monoclinic hafnium oxide in P2_1/c, scandium–calcium defect pair (ScHf–CaHf) by DFT-HSE06 -> binding energy E_b for (Ca_{Hf}–Sc_{Hf})^3- from Ca_{Hf}^2- + Sc_{Hf}^- (energy cost of separating the pair) -0.34 eV
monoclinic zirconia in P2_1/c, lanthanum–gallium defect pair (LaZr–GaZr) by DFT-HSE06 (remark: the host may rearrange around Ga_Zr–La_Zr(0)) -> binding energy E_b for neutral defects (energy cost of separating the pair) 1.98 eV
α-quartz silica in P3_221, nitrogen–nitrogen defect pair (NO–NO) by DFT-HSE06 (remark: the host may rearrange around N_O–N_O(+3); N_O–N_O(+3) may not be converged) -> binding energy E_b for (N_{O}–N_{O})^3+ from N_{O}^+ + N_{O}^+ + h⁺ (energy cost of separating the pair) 2.45 eV
diamond cubic silicon in Fd-3m, lithium–boron defect pair (Li_{i}–B_{Si}) by DFT-r2SCAN -> binding energy E_b for (B_{Si}–Li_{i})^0 from B_{Si}^- + Li_{i}^+ (energy cost of separating the pair) 0.48 eV
sapphire (alumina), fluorine–carbon defect pair (FO–CAl) by DFT-HSE06 (remark: C_Al–F_O can rearrange into a lower defect) -> binding energy E_b for (C_{Al}–F_{O})^3+ from C_{Al}^2+ + F_{O}^+ (energy cost of separating the pair) 0.19 eV, binding energy E_b for (C_{Al}–F_{O})^2+ from C_{Al}^+ + F_{O}^+ (energy cost of separating the pair) 0.56 eV, binding energy E_b for (C_{Al}–F_{O})^+ from C_{Al}^0 + F_{O}^+ (energy cost of separating the pair) 0.93 eV, binding energy E_b for (C_{Al}–F_{O})^0 from C_{Al}^- + F_{O}^+ (energy cost of separating the pair) 1.23 eV
bixbyite indium oxide in Ia-3, tin–fluorine defect pair (SnIn–FO) by DFT-HSE06 -> binding energy E_b for (F_{O}–Sn_{In})^2+ from F_{O}^+ + Sn_{In}^+ (energy cost of separating the pair) -0.60 eV
HfZrO4 in Pc, W on Hf's site next to a vacancy of Hf, an ordered alloy by DFT-HSE06 (remark: W_Hf–v_Hf(-4) may not be converged; W_Hf–v_Hf can rearrange into a lower defect; v_Hf can rearrange into a lower defect; a level of W_Hf–v_Hf may be missing) -> binding energy E_b for (W_{Hf}–V_{Hf})^4- from W_{Hf}^0 + V_{Hf}^4- (energy cost of separating the pair) 0.05 eV
β-gallium oxide, lithium–lithium defect pair (Li_{i}–Li_{Ga}) by DFT-HSE06 (remark: the host may rearrange around Li_Ga–Li_i(+2)) -> binding energy E_b for Fermi level at the host's own trapped hole's level (energy cost of separating the pair) 0.42 eV
wurtzite AlN in P63mc, Ga on Al's site next to O on N's site by DFT-HSE06 -> binding energy E_b for (Ga_{Al}–O_{N})^+ from Ga_{Al}^0 + O_{N}^+ (energy cost of separating the pair) 0.00 eV, binding energy E_b for (Ga_{Al}–O_{N})^- from Ga_{Al}^0 + O_{N}^- (energy cost of separating the pair) 1.16 eV
wurtzite gallium nitride in P6_3mc, vacancy–phosphorus defect pair (VN–PN) by DFT-HSE06 -> binding energy E_b for E_F at the VBM (energy cost of separating the pair) 0.13 eV, binding energy E_b for E_F at midgap (energy cost of separating the pair) 0.30 eV, binding energy E_b for E_F at the CBM (energy cost of separating the pair) 1.04 eV, binding energy E_b for neutral defects (energy cost of separating the pair) 0.68 eV